Computed values

Within r²SCAN+D3(BJ)-ATM, a sheet of WMo3Se4Te4 (Cm) (2 layers) is found to have a CBM effective mass of 0.54 m₀.
La2ScInO6 (P21/c, #14) was studied in DFT-PBEsol, where its minimum interatomic distance equals 2.093 Å.
A neutral O interstitial in Zr2O (P-31m) (27-atom cell, Zr-rich) was studied in DFT-HSE06 (remark: doubtful: it includes the strain energy of another functional's geometry), where its defect formation energy equals 1.17 eV.
Within PET-OMat-S (machine-learned potential), W2IrPt(110) surface (P4/mmm, #123) (9.6 Å slab) is found to have an E_surf of 3.00 J m⁻².
Within CAM-B3LYP, Ca2Li8As3P (Pm) (remark: doubtful: it includes the strain energy of another functional's geometry) is found to have a mixing energy relative to CaLi4P2 and CaLi4As2 in the R-3m structure of 2.070 meV/atom.
Ta3MnRu2(110) surface (P4/mmm, #123) (4.3 Å slab) was studied in DFT-PBEsol, where its E_vac − E_F equals 4.54 eV.
VPt4 (C2/m, #12) was studied in DFT-r2SCAN, where its cell parameter a equals 8.748 Å, its lattice constant b equals 3.858 Å and its c equals 6.187 Å.
Within r²SCAN+rVV10, Pb2CdO2I2 (C2/m, #12) (remark: doubtful) is found to have a CBM effective mass of 0.44 m₀.
Within DFT (LDA), HfSi2 (hafnium disilicide) (P6222, #180) is found to have a density of electronic states g(E) within roughly 0.2 eV on either side of the Fermi level of 0.366 states/eV per atom.
Neutral La_i in MgLaSb2 (P4/nmm, #129) (relative to the pure elements, supercell of 64 atoms) was studied in DFT-PBEsol (remark: doubtful), where its defect formation energy equals 1.99 eV.
Within r²SCAN+SOC, a neutral La vacancy in La3RhAl3Ge2 (P31m) (27-atom cell) is found to have a density of electronic states g(E) within roughly 0.4 eV on either side of the Fermi level of 0.373 states/eV per atom.
Within rev-vdW-DF2, SrCu4Sn2(101) surface (I4/mcm, #140) (14.0 Å slab) is found to have an E_vac − E_F of 3.96 eV.